the gas-phase dissociation Sn(NHMe)4⁻ → Sn(NHMe)3 + NHMe⁻; ωB97M-V//ωB97X-D3(BJ) (remark: not checked against measurements); dissociation energy at 0 K: 2.47 eV
magnesium oxide, Hg_Mg, lowest-energy structure taken separately for each charge; HSE06 (remark: not checked against measurements); transition level above valence band (+1/0): 1.00 eV; pressure coefficient of the transition level's height above the valence band (+1/0): 9 meV/GPa; pressure coefficient of the transition level's depth below the conduction band (+1/0): 56 meV/GPa
a-Al2O3 (7.2 OH/nm²), reaction [C2H5O]* + MoO2Cl2 → Cl* + [C2H5O]MoO2Cl at a full inhibitor layer of ethanol (bound by EtOH + OH* → C2H5O* + H2O; 5.4 per nm²), less one molecule per cell,, at a gas pressure of 10 Pa, in a 1.11 nm² simulation cell; transition-state theory on r2SCAN+rVV10 (remark: not checked against measurements; one patch of a glass that a learned potential made; the slab has a lower form; with estimated vibrations); Arrhenius activation energy of the reaction from the adsorbed state (400 °C): 0.56 eV; log10 of the prefactor of the reaction from the adsorbed state in s⁻¹ (400 °C): 13.4; log10 of the rate constant of the reaction from the adsorbed state in s⁻¹ (400 °C): 9.2; log10 of the reverse rate constant in s⁻¹ (400 °C): 10.5; log10 of the reaction probability per collision (400 °C): -2.1
Y3Rh2Si3 (space group Cmcm), r2SCAN structure, axes a < b < c; r2SCAN; ballistic conductance per area (across the (111) plane): 0.318 ×10¹⁵ S/m²
a-InGaZnO4 at a low density of 5.53 g/cm³, O atom (bonded to 1 Ga and 2 Zn at 1.82 to 1.93 Å), pristine structure from quench run 6; LAK on r2SCAN geometries (remark: such values missed their lab check; a learned potential made the glass); quadrupole coupling C_Q of ¹⁷O: 4.27 MHz
amorphous SiO2 with 4.1 OH per nm², Cl atom (bonded to Si; accepting an H bond from O; one of 2 alike) of intact adsorbed SiCl2, coverage 0.69 per nm²; r2SCAN ΔSCF on r2SCAN+rVV10 geometries (remark: not checked against measurements; one small patch, and a learned potential made the glass; the surface is metastable, as it has a lower form; at best metastable, as a reacted form is lower); core-level Cl 2p3/2 binding-energy shift (relative to Cl bonded to Si in gaseous SiCl2): -1.31 eV; initial-state part of the Cl 2p3/2 shift (relative to Cl bonded to Si in gaseous SiCl2): -0.61 eV; final-state (screening) part of the Cl 2p3/2 shift (relative to Cl bonded to Si in gaseous SiCl2): -0.70 eV
monoclinic hafnium oxide, V_O-H_i pair, lowest-energy structure taken separately for each charge; DD-r2SCAN (remark: not checked against measurements); lowest principal value of the elastic dipole (positive if it expands the crystal) (charge -1, Fermi level at the valence band top): -4.9 eV; middle principal value of the elastic dipole (positive if it expands the crystal) (charge -1, Fermi level at the valence band top): -1.6 eV; highest principal value of the elastic dipole (positive if it expands the crystal) (charge -1, Fermi level at the valence band top): 8.4 eV
substitutional O on the S site in a freestanding pentagonal PdS2 monolayer; HSE06; most stable charge with Fermi level in mid gap: 0.00 e; only stable charge: 0.00 e
gas-phase dissociation tBu-dad → (CH3)3CNCHCNC(CH3)3 + H, parent molecule: 1,4-di-tert-butyl-1,4-diazabutadiene; r2SCAN-D4//ωB97X-D3(BJ) (remark: not checked against measurements); bond dissociation energy at 0 K: 3.71 eV
glassy Ga2O3, Ga atom (bonded to 5 O at 1.83 to 2.06 Å), pristine structure from quench run 3; LAK on r2SCAN geometries (remark: such values missed their lab check; a learned potential made the glass); quadrupole coupling C_Q of ⁷¹Ga: -11.3 MHz
aqueous-phase Ge–H scission of GeH3-H by HF, 3 added explicit waters, c(etchant) = 1 mol/L, associative path instead of the lowest path located; DLPNO-CCSD(T)/CBS//B3LYP-D4 plus ωB97M-V/SMD solvation (remark: this method missed its lab check; ωB97M-V's barriers for Ge and SiGe are far above those from measured etch rates); Gibbs energy barrier at 25 °C (largest rise from the reactants or any minimum reached first): 164.8 kJ/mol
bare molybdenum(110), reaction SiMe2(NMe2)2 → SiMe2(NMe2)* + NMe2* (SiMe2(NMe2)2 = bis(dimethylamino)dimethylsilane), in-plane cell area 1.12 nm²; optB88-vdW//r2SCAN+rVV10 (remark: r2SCAN+rVV10 missed its lab check on barriers; crowded by its periodic images); activation barrier (from the adsorbed state): 0.09 eV; transition-state energy (relative to the separated reactants): -1.37 eV